First-principles data

PBEsol predicts that Pb2SrTe3 (P-3m1, No. 164) has an average volume per atom of 34.5 Å3/atom.

HSE06 gives N2TaZr (Pmma, No. 51) a calculated E_gap of 0.00 eV.

HSE06 gives ordered Sr0.5Ca0.5CrO4 (I-4m2, No. 119) an elastic constant C33 of 179.2 GPa, an elastic constant C44 of 29.33 GPa, a ν (Hill average) of 0.330, a speed of sound (longitudinal, polycrystalline) of 5.411 km/s, a polycrystalline shear wave velocity of 2.725 km/s and an elastic-constant Debye temperature T_D of 371.7 K.

PBEsol predicts that CaCoMg2 (Cmcm, No. 63) has an average volume per atom of 20.9 Å3/atom.

vdW-DF-cx gives CdHfMgZn (Cm, No. 8) (remark: doubtful: it includes the strain energy of another functional's geometry) a formation energy of -0.07 eV/atom.

r2SCAN gives ordered Zr0.5Ti2.5S4 (Cmmm, No. 65) (uniaxially strained by +1.5% along [001]) a longest Ti bond length in the first coordination shell of 2.502 angstrom and an average lateral strain of -0.414 %.

r2SCAN gives Ir8Te5S7 (P1) (+1.2% biaxial strain in the (001) plane) an a-axis length of 6.484 angstrom, a unit-cell edge length b of 6.654 angstrom, a c of 8.887 angstrom, a density ρ of 10.40 g/cm³, an average nearest-neighbour interatomic distance of 2.450 angstrom and a minimum first-shell coordination distance d_min of Te of 2.521 angstrom.

PET-OMAD-S (machine-learned potential) gives InGeP (R3m) an average volume per atom of 22.2 Å3/atom.

r2SCAN predicts that Cu2CdSiO2Te2 (C2) has an orientationally averaged effective hole mass (harmonic average) of 0.853 m0 and a median optical excitation energy of 4.095 eV.

r2SCAN predicts that Au2Ti (I4/mmm, No. 139) has a magnetization M of 0.19 μ_B/atom.

r2SCAN predicts that Cu2Ru3Ti2W (P4mm, No. 99) has an elastic constant C33 of 340.4 GPa, an elastic constant C44 of 106.4 GPa, a ν (Hill average) of 0.310, a speed of sound (longitudinal, polycrystalline) of 5.657 km/s, a polycrystalline shear wave velocity of 2.970 km/s and an elastic-constant Debye temperature T_D of 411.2 K.

PBEsol predicts that Al5CoNi3Pt (I4/mmm, No. 139) has a magnetization M of 0.01 μ_B/atom.

SCAN+rVV10 predicts that IrRh3Pt12 (Imm2) (remark: doubtful: it includes the strain energy of another functional's geometry) has a formation energy of 0.28 eV/atom.

optPBE-vdW predicts that ordered AgTe0.5S0.5 (Cmc2_1, No. 36) has a D(E) averaged from about 0.2 eV below to about 0.2 eV above E_F of 0.142 states/eV per atom.

WC predicts that CuO4SnZn2 (Pmm2, No. 25) (remark: doubtful: the smearing may have much effect on the result) has a DOS spin polarization near E_F of -73.76 % and a largest atomic spin magnetic moment of 0.479 μ_B.

LDA gives Mn4Se8Sn (R-3m, No. 166) (ferromagnetic (10-10) planes stacked antiferromagnetically) a D(E) averaged from about 0.4 eV below to about 0.4 eV above E_F of 0.557 states/eV per atom, a DOS spin polarization near E_F of 4.60 % and a largest atomic spin magnetic moment of 3.547 μ_B.